Simulation summary

Crystal  Symmetry  Method  Remark  Result
ZnSr2Ba2  I4/mmm  DFT (r2SCAN)  -  elastic stiffness C11 29.6 GPa; elastic stiffness C12 5.4 GPa; elastic stiffness C13 8.3 GPa; elastic stiffness C33 22.4 GPa; elastic stiffness C44 9.4 GPa; elastic stiffness C66 6.0 GPa
MnZn4S5  Cm  DFT (r2SCAN)  -  distance to the convex hull 10 meV/atom; cohesive energy Ec 3.39 eV/atom; density 3.96 g cm⁻³
Cs4PCl  R-3m  r2SCAN+rVV10  -  Cs 5p electron count per atom (filled states) 6.0; occupied Cs 5p band center relative to the valence band maximum -10.17 eV; P 3p electron count per atom (filled states) 4.8; occupied P 3p band center relative to the valence band maximum -0.34 eV; Cl 3p electron count per atom (filled states) 5.8; occupied Cl 3p band center relative to the valence band maximum -5.06 eV
ordered GeTe0.5S0.5  P21/m  DFT (r2SCAN)  -  electron DOS mass mde 0.60 m_0; effective density of states for electrons at T = 300 K 1.2e+19 per cm³; energy separation between the two lowest conduction bands 0.39 eV; hole effective mass 0.18 m_0; hole density-of-states effective mass 0.34 m_0; valence band effective density of states Nv at 300 K 4.9e+18 per cm³
Ta6CrGa2  P-62m  DFT (r2SCAN)  -  mean Bader atomic volume of tantalum 16.8 Å3; mean Bader atomic volume of chromium 14.2 Å3; mean Bader atomic volume of gallium 17.5 Å3
GaLa4Se2S  P2/m  r2SCAN+rVV10  -  interband ε2 at 3 eV 4.2; interband ε2 at 5 eV 6.9
Fe6MnP4  P-6m2  DFT (r2SCAN)  metallic, and in good metals electrons carry most of the heat  bulk-to-shear modulus ratio 1.90; speed of longitudinal sound waves 6.00 km s⁻¹; transverse sound velocity 3.33 km s⁻¹; Debye velocity 3.71 km s⁻¹; Debye temp. 491 K; minimum lattice thermal conductivity κ_min 1.4 W m⁻¹ K⁻¹
In2Cu4MnTi  P4/mmm  DFT (r2SCAN)  -  nearest-neighbour Cu–In distance 2.68 Å; nearest-neighbour Mn–Cu distance 2.68 Å; nearest-neighbour Ti–Cu distance 2.68 Å